Simulation summary

AM05 predicts that delta′-Ti2N(100) (No. 141) (6.2 Å film) has an electron work function of 2.7 eV.